DFT results

formula & case & method & remark & result \\
\hline
CH3CCH2 on Co/Si-terminated CoSi(100) & - & rev-vdW-DF2 & this method missed its lab check & formation energy relative to CH4(g) and H2(g) 1.91 eV \\
oxygen vacancy near the HfO2/Si(001) interface & 4.2 Å into the amorphous HfO2 from interface 2, the lower (001) face of Si against HfO2, at a site bonded to 3 Hf, Fermi level at the VBM of Si, against O2 molecules & DFT-r2SCAN & one site in one model; the defect moves or rebonds away from this site; not converged with the cell's size; a lower structure may be missing; not checked against measurements & E_f (q = +2) 4.12 eV \\
BHF on the (111) surface of molybdenum & - & optB88-vdW//rev-vdW-DF2 & the same calculation in rev-vdW-DF2 missed its lab check & formation energy relative to BH3(g), HF(g) and H2(g) -2.84 eV \\
CH2CHCH on the (0001) surface of cobalt & - & optB88-vdW//rev-vdW-DF2 & the same calculation in rev-vdW-DF2 missed its lab check & formation energy relative to CH4(g) and H2(g) 2.57 eV \\
SiBr2CH3 on the Si/Ti-terminated C54 TiSi2(131) surface (a < b < c setting) & - & r2SCAN+rVV10//rev-vdW-DF2 & the same calculation in rev-vdW-DF2 missed its lab check; some starts fell apart, so it may be short-lived & formation energy (gas-phase reference states: CH4, SiH4, HBr, H2) -3.68 eV \\
peroxide defect formed by hole self-trapping (charge state +2) in a-InGaZnO4 (cooling rate 3 K/ps) & on atoms at most a few Å from an O site at the VB maximum, starting bond distances to Zn/In/In = 1.86/2.03/2.10 Å, E_C − E_F = 0, ref. perfect film & DD-PBE0 & a learned potential made the glass; not checked against measurements, and a related check on crystals missed; one site in one model & E_f (q = +2) 3.64 eV \\
CHCHCHCH adsorbed on the Si-terminated (10-11) surface of hexagonal MoSi2 & - & optB88-vdW//rev-vdW-DF2 & the same calculation in rev-vdW-DF2 missed its lab check & formation energy relative to CH4(g) and H2(g) 3.84 eV \\
CH3CHC(O)CHCCHCHCH adsorbed on Ru(0001) & - & RPBE//rev-vdW-DF2 & the same calculation in rev-vdW-DF2 missed its lab check & formation energy relative to CH4(g), H2O(g) and H2(g) 9.43 eV \\
PO on Ni/Si-terminated NiSi(111) & - & RPBE//rev-vdW-DF2 & the same calculation in rev-vdW-DF2 missed its lab check & formation energy relative to H2O(g), PH3(g) and H2(g) -1.09 eV \\
molecular N2 interstitial defect in amorphous InGaO (In/Ga = 1/5) & E_F at the conduction band minimum, N2 gas reservoir, average for sites adjoining voids & DFT-r2SCAN & a learned potential made the glass; not checked against measurements; without dispersion & E_f (q = 0) 0.99 eV \\
interstitial O in amorphous In-Ga oxide (In:Ga = 2:1) & at a site where it rests at charge 0 as a peroxide ion, with O bonded to In at 2.26 Å, In at 2.35 Å, and O bonded to Ga at 1.93 Å, In at 2.21 Å, In at 2.40 Å, Fermi level at the conduction band minimum, against ½O2 & DFT-HSE06 & a learned potential made the glass; not checked against measurements, and a related check on crystals missed; a single hole may be bound too weakly; one site in one model & E_f (q = -1) 0.20 eV \\
Ta(NH2)Cl4* on the N-terminated ε-TaN(10-11) surface & - & RPBE//rev-vdW-DF2 & the same calculation in rev-vdW-DF2 missed its lab check; a bond is so stretched that an adsorbate may be little more than its pieces; some starts fell apart, so it may be short-lived & formation energy taking Ta(s), HCl(g), NH3(g) and H2(g) as the reference states -5.90 eV \\
cyclo-SiSiSi_ads at the Rh(111) surface & - & optB88-vdW//rev-vdW-DF2 & the same calculation in rev-vdW-DF2 missed its lab check; an adsorbate's atoms are at most weakly bonded to each other & formation energy relative to SiH4(g) and H2(g) -3.91 eV \\
surface-bound Ta(CH3)Cl on silicon-terminated TaSi2(10-12) & - & r2SCAN+rVV10//rev-vdW-DF2 & the same calculation in rev-vdW-DF2 missed its lab check & formation energy taking Ta(s), CH4(g), HCl(g) and H2(g) as the reference states -1.41 eV \\
F-doped amorphous In-Ga-O (one F_O, In:Ga = 1:2) & n-type limit (E_F at the CBM), ½F2 and ½O2 reservoirs, O site with pre-defect bonds Ga–O 1.93, 1.95, 1.97 Å and In–O 2.15 Å & HSE06 (relaxed in HSE06) & a learned potential made the glass; not checked against measurements; one site in one model; may include the glass's own relaxation; the ion has left its site, so it's more like an interstitial near a neutral vacancy & E_f (q = -1) 0.34 eV \\
Cl-doped amorphous In-Zn-O (one Cl_O, In:Zn = 1:2) & mean across sites, E_F at CBM, reservoirs ½Cl2 and ½O2 & HSE06 (relaxed in HSE06) & a learned potential made the glass; not checked against measurements & E_f (q = +1) 1.24 eV \\
V_O near the a-Al2O3/a-SiO2 interface & 0.6 Å deep in a-Al2O3 from interface 1, bonded to 1 Al and 1 Si, for E_F at the valence band edge of a-Al2O3 and O2 molecules as the reservoir & HISS & one site in one model; a lower structure may be missing; not checked against measurements & E_f (q = +2) -1.02 eV \\
CH3CHCH on Al/Ir-terminated IrAl(110) & - & RPBE//rev-vdW-DF2 & the same calculation in rev-vdW-DF2 missed its lab check & formation energy relative to CH4(g) and H2(g) 3.11 eV \\
atomic C on O-precovered Ir(211) (3.7 O/nm²) & A = 1.09 nm² & optB88-vdW//rev-vdW-DF2 & the same calculation in rev-vdW-DF2 missed its lab check on clean surfaces & formation energy relative to CH4(g) and H2(g) 1.93 eV; adsorption energy difference from the bare surface (positive if weaker) 0.61 eV \\
OOH on the (111) surface of copper & - & rev-vdW-DF2 & this method missed its lab check & formation energy relative to H2O(g) and H2(g) 3.16 eV \\
SiF2I on Co/Si-terminated CoSi2(110) & - & RPBE//rev-vdW-DF2 & the same calculation in rev-vdW-DF2 missed its lab check; some starts fell apart, so it may be short-lived & formation energy (gas-phase reference states: HF, SiH4, HI, H2) -3.55 eV \\
surface-bound SiH on silicon-terminated Mo3Si(110) & - & rev-vdW-DF2 & this method missed its lab check; some starts fell apart, so it may be short-lived & formation energy relative to SiH4(g) and H2(g) -0.68 eV \\
SiHCl2 on Si/Ti-terminated Ti5Si3(0001) & - & r2SCAN+rVV10//rev-vdW-DF2 & the same calculation in rev-vdW-DF2 missed its lab check; run without spin, with rev-vdW-DF2's change with spin added; the program warned about an electronic state; some starts fell apart, so it may be short-lived & formation energy relative to HCl(g), SiH4(g) and H2(g) -4.31 eV \\
cyclo[CH(SiCl)CHCHCHCH] adsorbed on Si-terminated ZrSi2(021) (axes c < a < b) & - & optB88-vdW//rev-vdW-DF2 & the same calculation in rev-vdW-DF2 missed its lab check & formation energy (gas-phase reference states: HCl, SiH4, CH4, H2) 3.95 eV \\